When one impact of a neutral 25 eV Ar atom on F/Si(100) at a coverage of 8.5 atoms/nm² (starting from the clean p(2×2) buckled-dimer surface) (normal incidence, impact parameters 0.78 Å to F (1.4 Å above the surface) and 0.24 Å to Si (0.1 Å below), slab at 0 K, depth measured from the topmost host atom, positive inward) is calculated with r²SCAN molecular dynamics (remark: one trajectory, not a mean), the distance of the incident particle from the nearest target atom 68.4 fs into the simulation is 2.36 Å, the distance of the incident particle from the nearest target atom 109.2 fs into the simulation is 3.44 Å, the distance of the incident particle from the nearest target atom 151.1 fs into the simulation is 3.06 Å, the distance of the incident particle from the nearest target atom 235.1 fs into the simulation is 3.00 Å and the distance of the incident particle from the nearest target atom 277.1 fs into the simulation is 3.52 Å.
When one impact of a neutral 15 eV Ar atom on (2×1)-O phase on Mo(110), with half a monolayer of O in threefold hollow sites (incidence 0° from the normal, target 0.1 Å from the outermost atom, O, straight path 0.10 Å from O elevated 1.1 Å above the top and 1.65 Å from Mo at the top, T_slab = 0 K, depth counted down from the host's highest atom, negative above) is calculated with r²SCAN molecular dynamics (remark: one trajectory, not a mean), the distance of the incident particle from the nearest target atom 1.3 fs into the simulation is 3.34 Å, the distance of the incident particle from the nearest target atom 8.9 fs into the simulation is 2.69 Å, the distance of the incident particle from the nearest target atom 16.7 fs into the simulation is 2.08 Å, the distance of the incident particle from the nearest target atom 25.7 fs into the simulation is 1.71 Å, the distance of the incident particle from the nearest target atom 27.9 fs into the simulation is 1.73 Å and the distance of the incident particle from the nearest target atom 55.3 fs into the simulation is 2.67 Å.